When a sheet of SnTe is calculated with DFT-LDA, the E_vac − E_CBM is 3.7 eV.
We ran HSE12 on a two-dimensional structure of NbSe₂Cl₂ (-2% in-plane uniaxial strain perpendicular to the shortest lattice vector) and found that its E_vac − E_CBM is 3.6 eV.
When a two-dimensional structure of TiSn₃Se₈ (+1.5% in-plane uniaxial strain perpendicular to the shortest lattice vector) is calculated with HSE06 hybrid DFT, the E_vac − E_CBM is 5.7 eV.
We ran WC on a two-dimensional structure of SnSe (under an in-plane biaxial strain of +3%) and found that its E_vac − E_CBM is 3.7 eV.